First-principles data

According to AM05, a H_i^{0} center in PRh5Zr (P4/mmm, no. 123) (28-site supercell) has a DOS within ~0.4 eV of EF of 0.694 states/eV per atom.
At the GAM level, a Zn_i^{0} center in Sb3SrZn3 (R-3, no. 148) (28-site supercell) shows a DOS within ~0.4 eV of EF of 0.248 states/eV per atom.
At the HSE06 level, a V_Ba^{0} center in BaPd2SbSn (P4/nmm, no. 129) (30-site supercell) shows a DOS within ~0.4 eV of EF of 0.441 states/eV per atom.
At the r2SCAN+rVV10 level, a Pb_Mg center in AgAu9Mg2 (P4/mmm, no. 123) (1 out of 4) shows a DOS within ~0.4 eV of EF of 0.295 states/eV per atom.
At the AM05 level, a C_i^{0} center in Ca2GaGe4Zn3 (P-4m2, no. 115) (30-site supercell) shows a DOS within ~0.4 eV of EF of 0.249 states/eV per atom.
At the PBEsol level, a Zn_Ti^{0} center (site 2 of 4) in In2Ti9Zn (P4/mmm, no. 123) (24-site supercell) shows a DOS within ~0.4 eV of EF of 1.233 states/eV per atom.
At the HSE06 level, Co substituting for Al (11-fold site) in IrAl3 (P63/mmc) (4.17% Co) shows a DOS within ~0.4 eV of EF of 0.150 states/eV per atom.
At the SCAN+rVV10 level, a K_Ba center in Ba2CuN2 (I4/mmm, no. 139) (1 out of 10) shows a DOS within ~0.4 eV of EF of 0.611 states/eV per atom.
According to SG4, Ta7Nb5 (Cmmm) has a DOS within ~0.4 eV of EF of 1.385 states/eV per atom.
At the HSE06 level, an Ag_Ni center (next to 9 Ni and 3 Si) in Ni5Si (P-62m, no. 189) (1 out of 30) shows a DOS within ~0.4 eV of EF of 0.682 states/eV per atom.
According to N12, Al substituting for In (12-fold site) in Sc3Rh2In4 (P-6) (1 in 12) has a DOS within ~0.4 eV of EF of 0.562 states/eV per atom.
According to HISS, a neutral C-on-N antisite (site 4 of 5) in Hf5TiCN5 (Pm) (24-atom cell) has a DOS within ~0.4 eV of EF of 0.230 states/eV per atom.
According to PBEsol, a neutral Ti-on-Mo antisite (next to 6 Mo and 2 Ti) in TiMo3 (Cmmm) (36-atom cell) (remark: doubtful: the average over energy may be far from the value at the Fermi level itself, and can even change the other way) has a DOS within ~0.4 eV of EF of 0.892 states/eV per atom.
At the OFR2 level, BC2Mo2Sc2 (P1, no. 1) shows a DOS within ~0.4 eV of EF of 0.480 states/eV per atom.
At the r2SCAN level, BaIrNiSi2 (I-4m2, no. 119) shows a DOS within ~0.4 eV of EF of 0.504 states/eV per atom.
According to r2SCAN+rVV10, a V_Ge^{0} center (next to 2 Co and 2 Ru) in Co3Ge4La2Ru (P-4m2, no. 115) (30-site supercell) has a DOS within ~0.4 eV of EF of 0.651 states/eV per atom, a spin polarization near the Fermi level of 4.42 % and a largest on-site spin moment of 1.086 Bohr magnetons.
At the OFR2 level, a Pt_Co center in CoIrLa (Imma, no. 74) (25% Pt substitution) shows a DOS within ~0.4 eV of EF of 0.932 states/eV per atom.
According to r2SCAN+SOC, Ca2Ga4IrPd3 (P-4m2, no. 115) has a DOS within ~0.4 eV of EF of 0.405 states/eV per atom.
At the r2SCAN level, La2Mg (Fmmm, no. 69) shows a DOS within ~0.4 eV of EF of 1.155 states/eV per atom.
According to r2SCAN, Au substituting for Zn (site 2 of 2) in Ti12AgZn3 (P4/mmm) (1 in 6) has a DOS within ~0.4 eV of EF of 1.252 states/eV per atom.
At the HSE03 level, a V_N^{0} center (site 6 of 6) in N6NbTi3Zr2 (Pmm2, no. 25) (48-site supercell) shows a DOS within ~0.4 eV of EF of 0.357 states/eV per atom.
According to HSE06, a V_W^{0} center in Ge4MoW (Cmmm, no. 65) (36-site supercell) has a DOS within ~0.4 eV of EF of 0.130 states/eV per atom.
According to HSE06, a Nb_Ti center in AsCoTi (Pnma, no. 62) (1 out of 8) has a DOS within ~0.4 eV of EF of 0.298 states/eV per atom.
At the LDA+SOC level, A15 Nb3Pt (Pm-3n, no. 223) shows a DOS within ~0.4 eV of EF of 1.113 states/eV per atom.